Computed values

Ga-Zn-O in the amorphous phase (Ga:Zn at. ratio 1:1), Zn atom (bonded to 4 O; 2.54 Å from the defect) at interstitial H (charge -1; as a hydroxyl; nearest metals Zn at 2.5 Å, Ga at 2.5 Å, Zn at 2.5 Å, Ga at 2.6 Å and Ga at 3.0 Å) by r2SCAN (remark: such values missed their lab check; a learned potential made the glass; metals trap two of the electrons; includes a lasting rearrangement of the glass) => C_Q (e²qQ/h) of ⁶⁷Zn -23.4 MHz, asymmetry ηQ of the quadrupole coupling tensor 0.75